Computed values

crystal	space group	theory	share of the lattice thermal conductivity that is tunnelling between modes at 300 K by the Boltzmann equation in HSE06 [%]	ratio of the best direction's lattice thermal conductivity to the worst's at 300 K by the Boltzmann equation in HSE06	lattice thermal conductivity in its worst direction at 300 K by the Boltzmann equation in HSE06 [W/(m K)]	mean width of the phonons, as a share of their frequency, at 300 K by the Boltzmann equation in HSE06 [%]	mean lattice thermal conductivity in HSE06 at 300 K [W/(m K)]
Bi2Ti4O11	C2/c	Boltzmann equation in the hybrid HSE06	32.75	1.39	2.33	3.79	2.78